First-principles data

crystal	symmetry	system	method	remark	result
MgSi2B12	Pnma	N on Si's site, site 4c at 0.08 0.25 0.87	r2SCAN with HSE06 band edges	-	number of unpaired spins in charge state +1 0.00; number of unpaired spins in charge state 0 1; number of unpaired spins in charge state -1 0.00
tetragonal strontium magnesium molybdate	-	magnesium vacancy (V$_{Mg}$)	r2SCAN with HSE06 band edges	further charges may be stable	number of unpaired spins in charge state +4 0.00; number of unpaired spins in charge state +3 1; number of unpaired spins in charge state +2 0.00; number of unpaired spins in charge state -2 0.00
Sr$_{6}$SeS$_{5}$	#12	substitutional fluorine impurity at the sulfur site (F$_{S}$), site 4h at 0 0.17 0.5	r2SCAN+rVV10 with HSE06 band edges	-	number of unpaired spins in charge state +1 0.00; number of unpaired spins in charge state 0 1
stannite-type Cu$_{2}$CdSiTe$_{4}$	-	silicon vacancy (V$_{Si}$)	r2SCAN+rVV10 with HSE06 band edges	-	number of unpaired spins in charge state -2 2; number of unpaired spins in charge state -3 1